{"compound": "BaZrHf2O7", "space_group": "#5", "method": "SCAN+rVV10", "formation energy [eV/atom]": -3.70}
{"compound": "Ba4SnGe3O12", "space_group": "#1", "system": "+2% equibiaxial strain in (001)", "method": "hybrid DFT (HSE06)", "volume [Å³/atom]": 17.9}
{"compound": "Ir3Ni", "space_group": "#123", "system": "lattice fixed to that of Pt3Ni", "method": "DFT-PBEsol", "mean distance to the nearest neighbour [Å]": 2.671, "mean distance from the Ir site to its 12 nearest neighbours [Å]": 2.712}
{"compound": "Ca2Pt2GaSn3", "space_group": "Cm", "system": "at 0.5 GPa", "method": "DFT (r2SCAN)", "lattice constant a [Å]": 10.78, "lattice constant b [Å]": 4.383, "lattice constant c [Å]": 7.352, "density [g/cm³]": 8.565, "mean distance to the nearest neighbour [Å]": 2.779, "shortest distance from Ca to its first shell of neighbours [Å]": 2.960}
{"compound": "Hf2CSe MAX phase", "method": "MGGAC", "density of states within about 0.2 eV of the Fermi level [states/eV per atom]": 0.170}
{"compound": "NbAl2", "space_group": "P6422", "method": "hybrid DFT (HSE06)", "volume [Å³/atom]": 16.8}
{"compound": "wurtzite InSb", "space_group": "#186", "system": "+1.2% [0001] uniaxial strain", "method": "MS-PBEl", "energy relative to the unstrained cell [meV/atom]": 1.118, "uniaxial stress, positive in tension [GPa]": 0.921}
{"compound": "Cr2Co2C", "space_group": "#166", "method": "vdW-DF2", "volume [Å³/atom]": 11.0}
{"compound": "Mn3Au5", "space_group": "#65", "system": "under 6 GPa pressure", "method": "hybrid DFT (HSE06)", "theoretical band gap [eV]": 0.00}
{"compound": "LiAg3", "space_group": "#221", "method": "DFT-PBEsol", "Poisson's ratio (Hill average)": 0.341, "longitudinal speed of sound in a polycrystal [km/s]": 3.837, "transverse speed of sound in a polycrystal [km/s]": 1.883, "elastic Debye temperature [K]": 250.3}
{"compound": "C4Cl3CoO4Si", "space_group": "#146", "system": "under 4.5 GPa pressure", "method": "DFT (LDA)", "electron effective mass [m_e]": 6.95}
{"compound": "Li2MgSiS4", "space_group": "I-4", "method": "AM05", "theoretical band gap [eV]": 3.46}